Compound & Space group & Case & Functional & Computed VBM–CBM gap [eV] \\
\hline
Mn$_4$FePtNi$_4$ & - & thin film exposing the (110) face, ≈9-Å-thick layer with the outermost Mn substituted by Pd, indices in the ordered crystal's lattice basis & HISS & 0.00 \\
Ba$_5$Mg$_4$Ga & P4/mmm & (101) slab, 8.1 Å thick film & HSE06 & 0.00 \\
Ti$_2$Ag$_5$ & I4/mmm & (110) slab, 8.2 Å thick film & HSE06 & 0.00 \\
CuSbSe & Pmn21 & - & HSE03 & 0.00 \\
BaCaAsF & - & thin film exposing the (101) face, ≈8-Å-thick layer with the outermost Ca substituted by Zn, indices in the ordered crystal's lattice basis & sX-LDA & 1.27 \\
Co$_4$NiAl$_5$ & P4/mmm & - & HSEsol & 0.00 \\
Zr$_2$SSe$_3$ & Pmn2$_1$ & 2D slab, 1-layer & HSE06+D3 & 1.26 \\
Ba$_2$SrAg & R3m & (11$\bar{2}$0) slab, 9.0 Å thick film & HISS & 0.00 \\
Mg$_2$Cd$_2$Hg$_4$Te$_3$Se$_5$ & I4mm & - & mBEEF & 0.00 \\
zincblende FeN & F$\bar{4}$3m & - & HSE03 & 0.00 \\
Na$_2$AgAuTe$_2$ & P$\bar{6}$m2 & - & HSE06 & 0.00 \\
Au$_2$Cu & Pnma & (001) slab, 8.3 Å thick film & optPBE-vdW & 0.00 \\
Ti$_2$TaMo$_6$ & C2/m & (010) slab, 13.2 Å thick film & HSE06 & 0.00 \\
Ga$_3$Al$_2$P$_4$Sb & R3m & - & HISS & 0.87 \\
KBr3 & P-1 & (001) surface, 21.0 Å film & r2SCAN & 2.00 \\
BaPdP & I4$_1$md & - & HSE12 & 0.00 \\
Cs$_3$Au$_2$Br & P4/mmm & - & PBEsol & 1.60 \\
In3Ga4AlAs8 & Pm & - & M06-HF & 5.36 \\
KTiPSe$_5$ & C2/m & (001) slab, 13.1 Å thick film & HISS & 2.21 \\
TlCO2H & - & (001) thin film, approximately 9 Å thick, with S on the outermost O sites & HISS & 3.49 \\
Au4Sn2Bi3 & C2/m & (110) surface, 7.9 Å film & r2SCAN & 0.00 \\
KGeF3 & - & (100) film, about 14 Å thick (on the ordered crystal's own axes), with Rb for the outermost K & PBEsol & 3.44 \\
Sc$_4$PtNi$_2$Au & R$\bar{3}$m & (11$\bar{2}$0) slab, 6.8 Å thick film & r2SCAN & 0.00 \\
RbKZn$_2$P$_2$ & P$\bar{3}$m1 & (11$\bar{2}$0) slab, 8.1 Å thick film & r2SCAN+rVV10 & 1.71 \\
SrCuInSe$_3$ & P2$_1$/m & (010) slab, 8.1 Å thick film & PBEsol+D3(BJ) & 1.28 \\
MgNi$_4$Ga$_3$ & R$\bar{3}$m & (10$\bar{1}$0) slab, 3.6 Å thick film & HSE06 & 0.00 \\
Fe3As & P63/mmc & - & HSE06 & 0.00 \\
Ir$_2$Rh$_2$Zn$_2$AlIn & P$\bar{4}$2m & - & HSE06 & 0.00 \\
ZnGaAlO$_4$ & Imma & - & LDA & 3.28 \\
CaCu9Cd2 & - & (100) film, about 8 Å thick, with Hg for the outermost Cd & HSE06 & 0.00 \\
WReTe$_4$ & P$\bar{1}$ & 2D slab, 1-layer & HSE06+D3(BJ) & 0.00 \\
Sr$_2$PbSnO & P4/mmm & - & LDA & 0.00 \\